At the optB86b-vdW level, the (100) surface of HfO2 [Pca21] (7.8 Å film) shows an E_vac − E_CBM of 3.33 eV. As measured, HfO2 (phase not stated) has an electron affinity of 2.5 eV.
At the r2SCAN meta-GGA level, a (110)-oriented film of Hf2PtCu (slab thickness of about 9 Å) shows an electron work function of 4.06 eV.
At the r2SCAN meta-GGA level, the TaP (110) surface [No. 109] (8.3-Å-thick slab) shows a VBM depth below vacuum of 4.02 eV.
According to HSE06 hybrid DFT, a free-standing 2D crystal of SnBiSbSe4 [No. 160] (1-layer slab) (remark: doubtful) has a VBM depth below vacuum of 5.73 eV.